With DFT-HSE06, we obtain for the Nᵢ–Oᵢ pair in diamond cubic silicon (charge 0, spin 1/2, about Cs symmetry, nucleus: Si with 1 N at 1.75 Å and 3 Si at 2.32 to 2.42 Å, 2.72 Å from the atom with the most spin) (remark: this charge is never the stable one; the isotropic part lacks core polarization) a smallest-magnitude principal value of the ²⁹Si hyperfine tensor of -34.2 MHz, a ²⁹Si A-tensor principal component of second-largest magnitude of -34.6 MHz and a silicon-29 hyperfine interaction along the principal axis of strongest coupling of -39.3 MHz.